Calculated properties

r²SCAN ΔSCF on r²SCAN+rVV10 geometries predicts that a surface Ru atom (bonded to 6 Al and 4 Ru, and to N of the adsorbate; 0.2 Å above the adsorbate-free surface's top heavy atom) beside intact adsorbed SiH3(NMe2) on clean RuAl(110) (adsorbed at an areal density of 1.00/nm²) (remark: its lab check passed, but had no case like this; at best metastable, as a reacted form is lower) has a Ru 3d5/2 core-level shift with respect to the substrate line of 0.22 eV, a Ru 3d5/2 core-level shift excluding final-state screening, relative to the same line of the substrate of 0.34 eV and a Ru 3d5/2 XPS shift due to final-state effects, measured from the substrate's own peak of -0.12 eV.